Calculations on the Au-O pair (Au_Si–O_i) in silicon (Si) (total magnetization (μB): 1 for q = 0, 0 for q = -1) with HISS (remark: such values missed their lab check) yield an emission width at 0 K (electron capture at charge 0) of 0.12 eV and an emission width at 0 K (hole capture at charge -1) of 0.13 eV.
Calculations on a substitutional Al impurity at the C site (Al_C) in 4H-silicon carbide [P63mc] (at the k site of the C sublattice, magnetization 1 μB (charge state +2) and 2 μB (charge state +1), metastable geometry in charge state +1) with HSE (remark: the same atoms are lower as another defect; the spin is unsure; a lower electronic state was found; such values missed their lab check) yield an emission width at 0 K (electron capture at charge +2) of 0.35 eV.
With DD-r2SCAN, we obtain for the Ti-N pair (Ti_Hf–N_i) in baddeleyite-type hafnium oxide (N↑ − N↓ equivalent to 0 μB at q = +3 and 1 μB at q = +2, higher-lying local minimum at q = +2) (remark: it has rearranged away from the named sites; such values missed their lab check) an emission width at 0 K (electron capture at charge +3) of 0.58 eV.
With HSE, we obtain for a substitutional N impurity at the O site (N_O) in bixbyite scandium oxide (total magnetization (μB): 2 for q = +3, 1 for q = +2) (remark: one charge is never the lowest (negative U); such values missed their lab check) an emission width at 0 K (electron capture at charge +3) of 0.66 eV.
Calculations on interstitial Zr in monoclinic ZrO2 [P21/c] (net spin 0 μB at charge 0 and 1 μB at charge -1, in a metastable form at charge 0) with DD-r2SCAN (remark: a lower electronic state was found; one vibration describes it poorly; the host also self-traps holes; such values missed their lab check) yield an emission width at 0 K (hole capture at charge -1) of 0.38 eV.
Calculations on a vacancy of O in rutile TiO2 [P42/mnm] (net spin 1 μB at charge +1 and 2 μB at charge 0) with HISS (remark: depends on the cell's size; the host also self-traps holes; such values missed their lab check) yield an emission width at 0 K (hole capture at charge 0) of 0.64 eV.
Calculations on Cu on B's site in zinc-blende BN (net spin 1 μB at charge -1 and 0 μB at charge -2) with DD-r2SCAN (remark: such values missed their lab check) yield an emission width at 0 K (electron capture at charge -1) of 0.57 eV and an emission width at 0 K (hole capture at charge -2) of 0.57 eV.
With HISS, we obtain for a substitutional Ag impurity at the In site (Ag_In) in bixbyite indium oxide (In site type: 6 × O at mean 2.19 Å, spin polarization 1 μB at q = +1 and 0 μB at q = 0, metastable minimum used for q = +1) (remark: such values missed their lab check) an emission width at 0 K (electron capture at charge +1) of 0.48 eV.